Simulation summary

## ScHOSe [P2_1/m]
DFT (LDA) results
reciprocal of the direction-averaged inverse hole effective mass: 0.634 m0

## InAl3AsSb3 [Cm]
DFT (PBEsol) results
reciprocal of the direction-averaged inverse hole effective mass: 0.146 m0
arithmetic mean of the Voigt and Reuss shear moduli: 28.56 GPa
Young's modulus (Voigt–Reuss–Hill average): 72.95 GPa
frequency of the highest optical mode at Γ in the computed cell: 334.9 cm^-1
excess enthalpy over a mechanical mixture of I-42m In4AsSb3 and I-42m Al4AsSb3: 2.255 meV atom⁻¹
Voigt-Reuss-Hill Poisson ratio ν_VRH: 0.277

## Sn3S2BrCl [Cm]
r2SCAN-L results
reciprocal of the direction-averaged inverse hole effective mass: 0.266 m0

## ZnAg2SiS2Se2 [Fmm2]
TASK results
reciprocal of the direction-averaged inverse hole effective mass: 0.796 m0

## Na2KSbSe3S [Cm]
DFT (r2SCAN) results
reciprocal of the direction-averaged inverse hole effective mass: 1.073 m0
arithmetic mean of the Voigt and Reuss shear moduli: 10.77 GPa
Young's modulus (Voigt–Reuss–Hill average): 25.69 GPa
Voigt-Reuss-Hill Poisson ratio ν_VRH: 0.193
longitudinal sound velocity vl (polycrystalline): 2.844 km s⁻¹

## CuCs5Sb2 [R-3m]
DFT (LDA) results
reciprocal of the direction-averaged inverse hole effective mass: 0.775 m0

## AgLaBa2F8 [I4/mmm]
r2SCAN+D4 results
remark: doubtful
reciprocal of the direction-averaged inverse hole effective mass: 9.022 m0

## Zn3BeS4 [P-43m]
PBEsol+D3(BJ) results
reciprocal of the direction-averaged inverse hole effective mass: 0.460 m0
arithmetic mean of the Voigt and Reuss shear moduli: 40.12 GPa
Young's modulus (Voigt–Reuss–Hill average): 104.5 GPa
elastic constant C11: 121.8 GPa
elastic constant C12: 71.29 GPa
elastic constant C44: 54.72 GPa

## HfBaP2O8 [P-3m1]
SOGGA11 results
remark: doubtful
reciprocal of the direction-averaged inverse hole effective mass: 2.760 m0

## Mg3TeS2 [Cmc2_1]
DFT (LDA) results
remark: doubtful
reciprocal of the direction-averaged inverse hole effective mass: 0.730 m0

## rhombohedral NbKO3
DFT (LDA) results
remark: doubtful
reciprocal of the direction-averaged inverse hole effective mass: 1.427 m0

## Be3Hg2S5 [R3m]
r2SCAN+D4 results
reciprocal of the direction-averaged inverse hole effective mass: 0.660 m0

## ordered Mg0.75Zn0.25Se [R-3m]
WC results
reciprocal of the direction-averaged inverse hole effective mass: 0.581 m0

## AgCsSe [P6_3/mmc]
DFT (PBEsol) results
remark: doubtful: the gap is so narrow that the bands may be inverted
reciprocal of the direction-averaged inverse hole effective mass: 0.089 m0

## Sr2B2S5 [P1]
TASK results
reciprocal of the direction-averaged inverse hole effective mass: 1.046 m0

## KSnSe2S [P-1]
DFT (LDA) results
reciprocal of the direction-averaged inverse hole effective mass: 1.222 m0